Computed values

At the GFN1-xTB (tight binding) level, ordered WS0.5Se1.25Te0.25 (P3m1) shows a calculated E_gap of 0.8 eV.